{"formula": "otherwise clean AlAs(110) surface", "case": "reaction AsH3(g) + CH3* → AsH2* + CH4(g) (exchange with a surface group; the molecule's H atom bonds to the surface group's C atom, and the rest of the molecule stays on the surface) at a surface Al atom, H adsorbed on a neighbouring As atom, 1.36 nm² slab cell", "xc": "transition-state theory on rev-vdW-DF2//r2SCAN+rVV10", "remark": "not checked against measurements; the barrier may be largely the molecule's release from another site", "log10 of the number of barrier crossings per second per free site from the gas at 1 Torr, 400 °C": -4.8, "log10 of the number of barrier crossings per second per free site from the gas at 1 Torr, 550 °C": -3.6, "log10 of the number of barrier crossings per second per free site from the gas at 1 Torr, 700 °C": -2.7, "log10 k_ads→TS (k in s⁻¹) at 400 °C": 0.4, "log10 k_ads→TS (k in s⁻¹) at 550 °C": 2.5, "log10 k_ads→TS (k in s⁻¹) at 700 °C": 3.9}